Simulation summary

crystal	method	result
P-62m Pd2Si(0001) on R-3m Bi2Te3(0001)	r2SCAN+rVV10	d$_{min}$ (film–substrate) 2.70 Å; potential step due to the interface dipole 0.263 eV
Bi$_{2}$Al$_{4}$O$_{9}$(010) covered by TaC(100)	r2SCAN+rVV10	d$_{min}$ (film–substrate) 1.95 Å; potential step due to the interface dipole 0.319 eV
AlF$_{3}$(0001) covered by Nb$_{2}$GaC(0001)	r2SCAN+rVV10	d$_{min}$ (film–substrate) 2.13 Å; potential step due to the interface dipole -1.96 eV
CaSe(100) covered by Mo$_{5}$Si$_{3}$(100)	r2SCAN+rVV10	d$_{min}$ (film–substrate) 2.58 Å; potential step due to the interface dipole 1.29 eV
AuI(001) covered by Pb(111)	r2SCAN+rVV10	d$_{min}$ (film–substrate) 3.69 Å; potential step due to the interface dipole -0.158 eV
K$_{2}$Pt(111) covered by NiAl(111)	r2SCAN+rVV10	d$_{min}$ (film–substrate) 2.44 Å; potential step due to the interface dipole 3.21 eV
Si(111) covered by PdSb$_{2}$(100)	r2SCAN+rVV10	d$_{min}$ (film–substrate) 2.49 Å
hexagonal CdSe(10$\bar{1}$0) covered by Ni(111)	r2SCAN+rVV10	d$_{min}$ (film–substrate) 2.40 Å; potential step due to the interface dipole 0.241 eV